Simulation summary

ScAl [Pm-3m], Al_i center, near-⟨-111⟩ Al-Al split interstitial on the Al site by PBEsol + dilute-defect thermodynamics (remark: not checked against measurements) → apparent defect formation energy at 300 °C, stoichiometric composition 3.22 eV, E_f^eff (300 °C, 0.2 at.% excess Al) 2.72 eV, E_f^eff (300 °C, 0.2 at.% excess Sc) 3.69 eV
the gas-phase dissociative electron attachment e⁻ + GeF3(OH) → GeF2(OH) + F⁻ by CCSD(T)//ωB97X-D3(BJ) (remark: not checked against measurements) → 0 K thermochemical limit for the reaction 2.15 eV
the gas-phase dissociation TaEtCl3⁺ (rearranged) → TaEtCl2⁺ (rearranged) + Cl by ωB97M-V//ωB97X-D3(BJ) (remark: not checked against measurements) → ΔE of dissociation at 0 K 4.61 eV
gas-phase dissociative ionization e⁻ + Hf(CH2Ph)Cl3 → HfCl3 + CH2Ph⁺ + 2 e⁻ by r²SCAN-D4//ωB97X-D3(BJ) (remark: not checked against measurements) → 0 K thermochemical limit for the reaction 10.15 eV
SiO2 film on the Si(001) substrate in model 2, Si atom (bonded to 1 O at 1.61 Å, 1 H at 1.67 Å and 2 Si at 2.36 to 2.46 Å; bonded to the added H; 0.1 Å into the Si from the interface) at interstitial H (charge +1; 0.2 Å into the Si from the interface) in a stack by HSE06 ΔSCF (remark: atoms' shifts narrowly missed their lab check; one small model of the interface; includes a wider rearrangement of the stack; atoms move off their sites; the frozen core made Si's shifts 12% too large in test molecules) → EB(Si 2p, with defect) − EB(Si 2p, same atom without defect) 1.35 eV
one Ni adatom on a bare (001)-oriented surface of the tetragonal W2N polymorph with the β-Mo2N crystal structure by RPBE (remark: the same calculation in r2SCAN+rVV10 missed its lab check on barriers; the adatom is metastable, as it's lower once it enters or rearranges the surface; the surface is metastable, as it has a lower form) → activation energy for adatom hopping along the easiest direction 1.037 eV, hopping diffusion barrier along the second easiest direction 1.080 eV
isolated neutral Tc–Rh diatomic system, lowest-energy state found, separate α and β spatial orbitals by scalar-relativistic MP2 (remark: unlike r2SCAN's) → net number of unpaired spins at a separation of 0.7 Å 6, net number of unpaired spins at a separation of 1.3 Å 0.00, net number of unpaired spins at a separation of 1.8 Å 0.00, net number of unpaired spins at a separation of 2 Å 0.00
amorphous mixed oxide of indium, gallium and zinc in the atomic proportions 3:1:1, Ga atom (bonded to 5 O; 3.88 Å from the defect) at an O vacancy (charge 0; the missing O was bonded to 2 In and 1 Zn; nearest metals In at 2.0 Å, Zn at 2.1 Å, In at 2.6 Å, In at 2.7 Å and Ga at 3.4 Å) by r2SCAN meta-GGA (remark: not checked against measurements; a learned potential made the glass; it may ionize in a larger cell; with the core hole its sign may differ) → initial-state ΔBE(Ga 1s) vs. the Ga mean in the defect-free film -0.04 eV, Ga 1s BE shift (initial state only, same atom, defective minus pristine) 0.01 eV
amorphous SiO2 with 4.1 Si-CH3 per nm², etch step (*O)2Si(CH3)2 + HF(g) + HF(g) → (*O)SiF(CH3)2 + *OH + HF(g) (HF breaking the Si-O back bond, with a second HF as the proton's relay), at the Si that starts bonded to O at 1.64, O at 1.65, C at 1.84 and C at 1.85 Å, whose 1.65 Å bond breaks, 1.45 nm² cell by HSE06-D3(BJ)//r²SCAN+rVV10 with a CCSD(T) cluster correction (remark: not checked against measurements; may include the release of crowding strain; one patch of a glass that a learned potential made; one site of one small amorphous model) → reaction energy from separated reactants to separated products -0.61 eV, energy of the adsorbed products relative to the separated reactants -0.74 eV
adlayer of iPr-amd on Co/Si-terminated CoSi(100), 1.56 nm² cell, iPr-amd: N,N'-diisopropylacetamidinate by optB88-vdW//rev-vdW-DF2 (remark: not checked against measurements) → coverage-dependent average formation energy per adsorbate, θ = 0.6 nm⁻², relative to CH4, NH3 and H2 in the gas phase 4.46 eV, coverage-dependent average formation energy per adsorbate, θ = 1.3 nm⁻², relative to CH4, NH3 and H2 in the gas phase 4.41 eV, coverage-dependent average formation energy per adsorbate, θ = 1.9 nm⁻², relative to CH4, NH3 and H2 in the gas phase 4.72 eV
layered hexagonal GaN alloyed with Zn and Nb (16.7% and 8.33% of the cation sublattice, respectively), flat layers imposed, zero pressure, one Ga36Zn8Nb4N48 SQS by r2SCAN meta-GGA (remark: the same calculation in HSE06 missed its lab check) → computed E_gap (counting any defect levels) 1.22 eV
Si(100)-(2×1) surface with every surface dimer terminated by one H per atom, etch step (*Si)2SiH2 + H(g) → (*Si)SiH3 + *Si• (H• breaking the Si-Si back bond; once the site has reacted with 1 H2), lateral cell area of 1.18 nm² by RPBE//r²SCAN+rVV10 (remark: not checked against measurements) → E(product) − E(separated reactants) -0.95 eV